Simulation summary

transition-state theory on HSE06-D3(BJ)//r2SCAN+rVV10 predicts that tricarbonyl(trimethylenemethane)ruthenium adsorbed on a full inhibitor layer of (dimethylamino)trimethylsilane (bound by SiMe3(NMe2) + H* → SiC3H9* + C2H7N; 3.4 per nm²) on a-InGaZnO4 slab with 6.9 surface OH per nm² (1.16 nm² supercell, gas pressure 10 Pa) (remark: not checked against measurements; one patch of a glass that a learned potential made; the slab has a lower form; with estimated vibrations) has a log10 of the equilibrium fractional coverage by the intact molecule at 250 °C, ignoring reactions of -10.1. DFT-PBEsol predicts that rutile TiO2 with 1 Ge for Ti in 8 formula units ((101) film clamped to the lattice of IrO2, space group P-1, the ideal rutile cell's axes) (remark: the same calculation in r2SCAN+rVV10 missed its lab check; r2SCAN+rVV10 missed a lab check of how strain shifts anatase's soft mode; undoped rutile TiO2 comes out much too soft) has an ω_soft (E ∥ a) of 74 1/cm, a frequency of the soft mode polarized along b of 74 1/cm, a frequency of the soft mode polarized along c of 100 1/cm, a relative weight of the soft mode in the phonon part of the permittivity (E ∥ a) of 0.26, a relative weight of the soft mode in the phonon part of the permittivity (E ∥ b) of 0.25 and a ratio of the soft-mode dielectric strength to the ionic permittivity along c of 0.50. r2SCAN+rVV10 on rev-vdW-DF2 geometries gives an ordered monolayer of the thiol C11H25NS (R-SH → RS* + H*, R = 11-aminoundecyl, H* on a surface anion) on bare (-111) surface of the monoclinic polymorph of HfO2 (4.58 molecules/nm², 2 per cell) (remark: not checked against measurements; protons moved, so the layer isn't quite the equation's product) a SAM formation energy per molecule vs the unfunctionalized surface and gas-phase precursor (negative if exothermic) of -2.32 eV. HISS predicts that a Si dangling bond (backed by two Si and one O) with added F near the interface of HfO2/SiO2 on Si(001) (0.5 Å into the Si from interface 4, the lower (001) face of Si against SiO2) (remark: one site in one model; the site was built around H, so may be tight; a lower structure may be missing; not checked against measurements) has a binding energy of F relative to a free F atom (positive if bound), charge state 0 before and after binding of 6.35 eV, a F detachment energy to a free atom (electron chemical potential at the Si valence band top, positive if bound) of 6.00 eV, a dissociation energy to release a free F atom with the Fermi level at midgap of Si (positive if bound) of 6.35 eV and a fluorine binding energy referenced to the free atom for a Fermi level at the silicon conduction band edge (positive when bound) of 6.35 eV. DD-PBE0 predicts that F_O in amorphous In-Ga oxide (In:Ga = 2:1) (on a fourfold-coordinated O site with In neighbors at 2.08, 2.14, 2.15 and 2.40 Å in the defect-free host) (remark: a learned potential made the glass; not checked against measurements; one site in one model) has an O vacancy filling energy relative to ½F2 (q = 0 empty, q = +1 filled, EF at the CBM, negative if exothermic) of -4.51 eV and an O vacancy filling energy relative to ½F2 (q = +2 empty, q = +1 filled, EF at the CBM, negative if exothermic) of -4.83 eV. LAK on r2SCAN geometries predicts that an O atom (bonded to 1 In, 2 Ga and 1 Zn; 2.80 Å from the defect) at an O vacancy (charge +2; the missing O was bonded to 2 In and 1 Ga; nearest metals In at 2.2 Å, Ga at 2.7 Å, Zn at 2.7 Å, In at 2.7 Å and Zn at 3.0 Å) in non-crystalline In–Ga–Zn oxide with [In]:[Ga]:[Zn] = 2:1:1 (remark: such values missed their lab check; a learned potential made the glass) has a ¹⁷O quadrupole coupling C_Q (eQV_zz/h) of 2.79 MHz. BEEF-vdW on rescaled rev-vdW-DF2 geometries gives one carbon atom incorporated on the ruthenium sublattice of RuAl at 4.3 Å below the aluminum-terminated (100) face (C displaced from the lattice site after relaxation) (remark: the same calculation in rev-vdW-DF2 missed its lab check on pure metals) a ΔEf(C_Ru) vs. CH4(g) − 2 H2(g) and solid Ru of 4.19 eV. r2SCAN molecular dynamics gives a lattice Si atom given an initial recoil energy in Si (silicon) [Fd-3m, No. 227] (PKA coordinated by 4 Si, 144-atom supercell, 0 K, recoil direction [0.69 1 -0.38], 54° from the direction to a bonded neighbor, impact parameter 1.2 Å with the Si atom 4.3 Å ahead) (remark: not checked against measurements; may be too low, as the damage wasn't relaxed; from the kinematics of one head-on collision with a free atom) a minimum hydrogen ion kinetic energy to reach the recoil threshold for any stable defect of 85.2 eV, a minimum helium ion kinetic energy to reach the recoil threshold for any stable defect of 26.1 eV, a minimum boron ion kinetic energy to reach the recoil threshold for any stable defect of 14.2 eV, a minimum fluorine ion kinetic energy to reach the recoil threshold for any stable defect of 11.8 eV, a minimum argon ion kinetic energy to reach the recoil threshold for any stable defect of 11.8 eV and a minimum arsenic ion kinetic energy to reach the recoil threshold for any stable defect of 14.4 eV.